We ran HSE06 + SOC on the junction between InxGa1−xAs (x = 0.4375) and InxAl1−xP (x = 0.5), strained to GaAs (001) and found that its band offset CBM(In0.5Al0.5P) − CBM(In0.4375Ga0.5625As) is 0.498 eV, its band offset VBM(In0.4375Ga0.5625As) − VBM(In0.5Al0.5P) is 0.907 eV, its calculated band gap Eg of In0.4375Ga0.5625As is 0.760 eV and its calculated band gap Eg of In0.5Al0.5P is 2.16 eV.

We ran HSE06 + SOC on the junction between Al0.5Ga0.5As0.25Sb0.75 and AlxGa1−xSb (x = 0.5), strained to Al0.5Ga0.5As0.25Sb0.75 (001) and found that its band offset CBM(Al0.5Ga0.5Sb) − CBM(Al0.5Ga0.5As0.25Sb0.75) is 0.0603 eV, its band offset VBM(Al0.5Ga0.5As0.25Sb0.75) − VBM(Al0.5Ga0.5Sb) is -0.184 eV, its calculated band gap Eg of Al0.5Ga0.5As0.25Sb0.75 is 1.26 eV and its calculated band gap Eg of Al0.5Ga0.5Sb is 1.13 eV.

We ran HSE06 + SOC on Zn0.0625Cd0.9375Se/Hg0.0625Cd0.0625Mg0.875Se on Zn0.375Cd0.625Se(001) and found that its band offset CBM(Hg0.0625Cd0.0625Mg0.875Se) − CBM(Zn0.0625Cd0.9375Se) is 0.832 eV, its band offset VBM(Zn0.0625Cd0.9375Se) − VBM(Hg0.0625Cd0.0625Mg0.875Se) is 0.639 eV, its calculated band gap Eg of Zn0.0625Cd0.9375Se is 1.38 eV and its calculated band gap Eg of Hg0.0625Cd0.0625Mg0.875Se is 2.85 eV.

When the junction between PbSnO3 and CaSnO3, strained to NdScO3 (001) is calculated with a dielectric-dependent hybrid + SOC (remark: this method failed a lab check: barrier for electrons), the band offset CBM(CaSnO3) − CBM(PbSnO3) is 0.309 eV.

We ran HSE06 + SOC on In0.25Ga0.75As0.75Sb0.25/GaAs0.5Sb0.5 on InP(001) and found that its band offset CBM(GaAs0.5Sb0.5) − CBM(In0.25Ga0.75As0.75Sb0.25) is 0.308 eV, its band offset VBM(In0.25Ga0.75As0.75Sb0.25) − VBM(GaAs0.5Sb0.5) is -0.101 eV, its calculated band gap Eg of In0.25Ga0.75As0.75Sb0.25 is 0.534 eV and its calculated band gap Eg of GaAs0.5Sb0.5 is 0.741 eV.

We ran HSE06 + SOC on the junction between AlP and GaAs0.125P0.625Sb0.25, strained to GaP (001) and found that its band offset CBM(GaAs0.125P0.625Sb0.25) − CBM(AlP) is 0.437 eV, its band offset VBM(AlP) − VBM(GaAs0.125P0.625Sb0.25) is -1.45 eV, its calculated band gap Eg of AlP is 2.20 eV and its calculated band gap Eg of GaAs0.125P0.625Sb0.25 is 1.19 eV.

When the junction between InxGa1−xAs (x = 0.875) and Al0.5Ga0.5As0.4375Sb0.5625, strained to In0.375Al0.625As (001) is calculated with HSE06 + SOC, the band offset CBM(Al0.5Ga0.5As0.4375Sb0.5625) − CBM(In0.875Ga0.125As) is 1.13 eV, the band offset VBM(In0.875Ga0.125As) − VBM(Al0.5Ga0.5As0.4375Sb0.5625) is -0.160 eV, the calculated band gap Eg of In0.875Ga0.125As is 0.376 eV and the calculated band gap Eg of Al0.5Ga0.5As0.4375Sb0.5625 is 1.35 eV.

We ran HSE06 + SOC on the junction between InxGa1−xAs (x = 0.6875) and AlAs1−xSbx (x = 0.25), strained to In0.25Ga0.75As (001) and found that its band offset CBM(AlAs0.75Sb0.25) − CBM(In0.6875Ga0.3125As) is 0.771 eV, its band offset VBM(In0.6875Ga0.3125As) − VBM(AlAs0.75Sb0.25) is 0.317 eV, its calculated band gap Eg of In0.6875Ga0.3125As is 0.505 eV and its calculated band gap Eg of AlAs0.75Sb0.25 is 1.59 eV.

When the junction between GaAs1−xSbx (x = 0.75) and AlAs, strained to In0.277Al0.723As (110) is calculated with HSE06 + SOC, the band offset CBM(AlAs) − CBM(GaAs0.25Sb0.75) is 0.0673 eV, the band offset VBM(GaAs0.25Sb0.75) − VBM(AlAs) is 1.36 eV, the calculated band gap Eg of GaAs0.25Sb0.75 is 0.469 eV and the calculated band gap Eg of AlAs is 1.90 eV.

When the junction between CdTe and CdxMg1−xTe (x = 0.75), strained to CdTe (001) is calculated with HSE06 + SOC, the band offset CBM(Cd0.75Mg0.25Te) − CBM(CdTe) is 0.225 eV, the band offset VBM(CdTe) − VBM(Cd0.75Mg0.25Te) is 0.152 eV, the calculated band gap Eg of CdTe is 1.27 eV and the calculated band gap Eg of Cd0.75Mg0.25Te is 1.64 eV.

We ran HSE06 + SOC on the junction between InxGa1−xAs (x = 0.875) and InxAl1−xAs (x = 0.25), strained to In0.625Al0.375As (001) and found that its band offset CBM(In0.25Al0.75As) − CBM(In0.875Ga0.125As) is 0.969 eV, its band offset VBM(In0.875Ga0.125As) − VBM(In0.25Al0.75As) is 0.352 eV, its calculated band gap Eg of In0.875Ga0.125As is 0.362 eV and its calculated band gap Eg of In0.25Al0.75As is 1.68 eV.

When In0.3125Ga0.6875As/In0.25Al0.75As0.25P0.75 on In0.25Ga0.75As(001) is calculated with HSE06 + SOC, the band offset CBM(In0.25Al0.75As0.25P0.75) − CBM(In0.3125Ga0.6875As) is 0.371 eV, the band offset VBM(In0.3125Ga0.6875As) − VBM(In0.25Al0.75As0.25P0.75) is 0.617 eV, the calculated band gap Eg of In0.3125Ga0.6875As is 0.809 eV and the calculated band gap Eg of In0.25Al0.75As0.25P0.75 is 1.80 eV.

When Hg0.6875Cd0.3125Te/Hg0.375Cd0.1875Mg0.4375Te on CdTe(001) is calculated with HSE06 + SOC, the band offset CBM(Hg0.375Cd0.1875Mg0.4375Te) − CBM(Hg0.6875Cd0.3125Te) is 0.704 eV, the band offset VBM(Hg0.6875Cd0.3125Te) − VBM(Hg0.375Cd0.1875Mg0.4375Te) is 0.399 eV, the calculated band gap Eg of Hg0.6875Cd0.3125Te is 0.105 eV and the calculated band gap Eg of Hg0.375Cd0.1875Mg0.4375Te is 1.21 eV.

When the junction between KTaxNb1−xO3 (x = 0.25) and SrTiO3, strained to SrTiO3 (001) is calculated with a dielectric-dependent hybrid + SOC (remark: this method failed a lab check: barrier for electrons), the band offset CBM(SrTiO3) − CBM(KTa0.25Nb0.75O3) is 0.634 eV.

When the junction between GaSb and InxAl1−xAs (x = 0.5625), strained to In0.875Al0.125As (001) is calculated with HSE06 + SOC, the band offset CBM(In0.5625Al0.4375As) − CBM(GaSb) is -0.438 eV, the band offset VBM(GaSb) − VBM(In0.5625Al0.4375As) is 0.826 eV, the calculated band gap Eg of GaSb is 0.655 eV and the calculated band gap Eg of In0.5625Al0.4375As is 1.04 eV.

We ran HSE06 + SOC on the junction between In0.3125Ga0.6875As0.75Sb0.25 and In0.0625Al0.8125Ga0.125As0.625Sb0.375, strained to InP (001) and found that its band offset CBM(In0.0625Al0.8125Ga0.125As0.625Sb0.375) − CBM(In0.3125Ga0.6875As0.75Sb0.25) is 0.772 eV, its band offset VBM(In0.3125Ga0.6875As0.75Sb0.25) − VBM(In0.0625Al0.8125Ga0.125As0.625Sb0.375) is 0.318 eV, its calculated band gap Eg of In0.3125Ga0.6875As0.75Sb0.25 is 0.495 eV and its calculated band gap Eg of In0.0625Al0.8125Ga0.125As0.625Sb0.375 is 1.58 eV.

We ran HSE06 + SOC on the junction between InxGa1−xAs (x = 0.9375) and InxGa1−xSb (x = 0.1875), strained to In0.75Al0.25As (001) and found that its band offset CBM(In0.1875Ga0.8125Sb) − CBM(In0.9375Ga0.0625As) is 0.906 eV, its band offset VBM(In0.9375Ga0.0625As) − VBM(In0.1875Ga0.8125Sb) is -0.736 eV, its calculated band gap Eg of In0.9375Ga0.0625As is 0.333 eV and its calculated band gap Eg of In0.1875Ga0.8125Sb is 0.502 eV.

When the junction between InAs and Al0.9375Ga0.0625As0.375Sb0.625, strained to AlSb (001) is calculated with HSE06 + SOC, the band offset CBM(Al0.9375Ga0.0625As0.375Sb0.625) − CBM(InAs) is 1.14 eV, the band offset VBM(InAs) − VBM(Al0.9375Ga0.0625As0.375Sb0.625) is -0.0998 eV, the calculated band gap Eg of InAs is 0.175 eV and the calculated band gap Eg of Al0.9375Ga0.0625As0.375Sb0.625 is 1.21 eV.

When the junction between InxGa1−xAs (x = 0.4375) and In0.1875Al0.125Ga0.6875As, strained to In0.25Al0.75As (001) is calculated with HSE06 + SOC, the band offset CBM(In0.1875Al0.125Ga0.6875As) − CBM(In0.4375Ga0.5625As) is 0.251 eV, the band offset VBM(In0.4375Ga0.5625As) − VBM(In0.1875Al0.125Ga0.6875As) is 0.0975 eV, the calculated band gap Eg of In0.4375Ga0.5625As is 0.743 eV and the calculated band gap Eg of In0.1875Al0.125Ga0.6875As is 1.09 eV.

We ran HSE06 + SOC on Al0.3125Ga0.6875As/In0.25Al0.6875Ga0.0625P on GaAs(001) and found that its band offset CBM(In0.25Al0.6875Ga0.0625P) − CBM(Al0.3125Ga0.6875As) is -0.314 eV, its band offset VBM(Al0.3125Ga0.6875As) − VBM(In0.25Al0.6875Ga0.0625P) is 0.636 eV, its calculated band gap Eg of Al0.3125Ga0.6875As is 1.72 eV and its calculated band gap Eg of In0.25Al0.6875Ga0.0625P is 2.04 eV.

When the junction between InxGa1−xSb (x = 0.5) and AlAs1−xSbx (x = 0.875), strained to In0.25Al0.75Sb (001) is calculated with HSE06 + SOC, the band offset CBM(AlAs0.125Sb0.875) − CBM(In0.5Ga0.5Sb) is 0.535 eV, the band offset VBM(In0.5Ga0.5Sb) − VBM(AlAs0.125Sb0.875) is 0.440 eV, the calculated band gap Eg of In0.5Ga0.5Sb is 0.271 eV and the calculated band gap Eg of AlAs0.125Sb0.875 is 1.25 eV.

When the junction between In0.375Ga0.625As0.8125Sb0.1875 and Al0.625Ga0.375As0.4375Sb0.5625, strained to InP (001) is calculated with HSE06 + SOC, the band offset CBM(Al0.625Ga0.375As0.4375Sb0.5625) − CBM(In0.375Ga0.625As0.8125Sb0.1875) is 0.976 eV, the band offset VBM(In0.375Ga0.625As0.8125Sb0.1875) − VBM(Al0.625Ga0.375As0.4375Sb0.5625) is 0.00569 eV, the calculated band gap Eg of In0.375Ga0.625As0.8125Sb0.1875 is 0.505 eV and the calculated band gap Eg of Al0.625Ga0.375As0.4375Sb0.5625 is 1.49 eV.

When CdTe/Zn0.4375Mg0.5625Te on Zn0.4375Mg0.5625Te(110) is calculated with HSE06 + SOC, the band offset CBM(Zn0.4375Mg0.5625Te) − CBM(CdTe) is 0.668 eV, the band offset VBM(CdTe) − VBM(Zn0.4375Mg0.5625Te) is 0.577 eV, the calculated band gap Eg of CdTe is 1.21 eV and the calculated band gap Eg of Zn0.4375Mg0.5625Te is 2.45 eV.

We ran HSE06 + SOC on the junction between ZnxCd1−xSe (x = 0.3125) and Zn0.25Cd0.4375Mg0.3125S0.3125Se0.5625Te0.125, strained to InP (001) and found that its band offset CBM(Zn0.25Cd0.4375Mg0.3125S0.3125Se0.5625Te0.125) − CBM(Zn0.3125Cd0.6875Se) is 0.349 eV, its band offset VBM(Zn0.3125Cd0.6875Se) − VBM(Zn0.25Cd0.4375Mg0.3125S0.3125Se0.5625Te0.125) is 0.0925 eV, its calculated band gap Eg of Zn0.3125Cd0.6875Se is 1.56 eV and its calculated band gap Eg of Zn0.25Cd0.4375Mg0.3125S0.3125Se0.5625Te0.125 is 2.00 eV.

We ran HSE06 + SOC on the junction between InxGa1−xAs (x = 0.5625) and In0.125Al0.1875Ga0.6875As0.4375Sb0.5625, strained to InP (001) and found that its band offset CBM(In0.125Al0.1875Ga0.6875As0.4375Sb0.5625) − CBM(In0.5625Ga0.4375As) is 0.647 eV, its band offset VBM(In0.5625Ga0.4375As) − VBM(In0.125Al0.1875Ga0.6875As0.4375Sb0.5625) is -0.401 eV, its calculated band gap Eg of In0.5625Ga0.4375As is 0.601 eV and its calculated band gap Eg of In0.125Al0.1875Ga0.6875As0.4375Sb0.5625 is 0.846 eV.

When the junction between InxGa1−xSb (x = 0.1875) and InxAl1−xSb (x = 0.1875), strained to GaSb (001) is calculated with HSE06 + SOC, the band offset CBM(In0.1875Al0.8125Sb) − CBM(In0.1875Ga0.8125Sb) is 0.516 eV, the band offset VBM(In0.1875Ga0.8125Sb) − VBM(In0.1875Al0.8125Sb) is 0.366 eV, the calculated band gap Eg of In0.1875Ga0.8125Sb is 0.425 eV and the calculated band gap Eg of In0.1875Al0.8125Sb is 1.31 eV.

When the junction between Si1−xGex (x = 0.8125) and Ge, strained to Si0.5Ge0.5 (110) is calculated with HSE06 + SOC, the band offset CBM(Ge) − CBM(Si0.1875Ge0.8125) is -0.0287 eV, the band offset VBM(Si0.1875Ge0.8125) − VBM(Ge) is -0.199 eV, the calculated band gap Eg of Si0.1875Ge0.8125 is 0.776 eV and the calculated band gap Eg of Ge is 0.548 eV.

We ran a dielectric-dependent hybrid + SOC on the junction between SrGeO3 and PbSnxTi1−xO3 (x = 0.25), strained to SrTiO3 (001) (remark: this method failed a lab check: barrier for electrons) and found that its band offset CBM(PbSn0.25Ti0.75O3) − CBM(SrGeO3) is 1.27 eV.

When the junction between In0.625Al0.25Ga0.125As and In0.1875Al0.75Ga0.0625As0.8125Sb0.1875, strained to InP (001) is calculated with HSE06 + SOC, the band offset CBM(In0.1875Al0.75Ga0.0625As0.8125Sb0.1875) − CBM(In0.625Al0.25Ga0.125As) is 0.678 eV, the band offset VBM(In0.625Al0.25Ga0.125As) − VBM(In0.1875Al0.75Ga0.0625As0.8125Sb0.1875) is 0.0632 eV, the calculated band gap Eg of In0.625Al0.25Ga0.125As is 0.924 eV and the calculated band gap Eg of In0.1875Al0.75Ga0.0625As0.8125Sb0.1875 is 1.67 eV.

When Zn0.5625Cd0.4375Se/Zn0.1875Mg0.8125S0.4375Se0.5625 on Zn0.75Cd0.25Se(001) is calculated with HSE06 + SOC, the band offset CBM(Zn0.1875Mg0.8125S0.4375Se0.5625) − CBM(Zn0.5625Cd0.4375Se) is 0.825 eV, the band offset VBM(Zn0.5625Cd0.4375Se) − VBM(Zn0.1875Mg0.8125S0.4375Se0.5625) is 0.899 eV, the calculated band gap Eg of Zn0.5625Cd0.4375Se is 1.79 eV and the calculated band gap Eg of Zn0.1875Mg0.8125S0.4375Se0.5625 is 3.51 eV.

When In0.5625Ga0.4375As/In0.875Al0.125P on InP(001) is calculated with HSE06 + SOC, the band offset CBM(In0.875Al0.125P) − CBM(In0.5625Ga0.4375As) is 0.493 eV, the band offset VBM(In0.5625Ga0.4375As) − VBM(In0.875Al0.125P) is 0.480 eV, the calculated band gap Eg of In0.5625Ga0.4375As is 0.601 eV and the calculated band gap Eg of In0.875Al0.125P is 1.57 eV.

We ran a dielectric-dependent hybrid + SOC on the junction between PbZrxTi1−xO3 (x = 0.25) and NaTaxSb1−xO3 (x = 0.5), strained to Ba0.5Pb0.5TiO3 (001) (remark: this method failed a lab check: barrier for electrons) and found that its band offset CBM(NaTa0.5Sb0.5O3) − CBM(PbZr0.25Ti0.75O3) is 0.852 eV.